Simulation summary

GGA-PBEsol predicts that cubic Sr$_{2}$TiNbO$_{6}$ (space group Fm-3m) has an electronic density of states near the Fermi level (within about 0.4 eV) of 0.199 states/eV per atom. r²SCAN gives the (110) surface of B2 TiRu (space group Pm-3m) (12.9 Å film) a surface energy of 2.79 J/m2. RPBE gives a neutral Ti vacancy (next to 10 Al and 2 Ti) in Ti4PtAl7 (space group Pmmm) (24-atom cell) an electronic density of states near the Fermi level (within about 0.4 eV) of 0.603 states/eV per atom. GGA-PBEsol gives corundum vanadium(III) oxide (space group R-3c) an electronic density of states near the Fermi level (within about 0.4 eV) of 0.515 states/eV per atom and a spin polarization near E$_{F}$ of 24.00 %.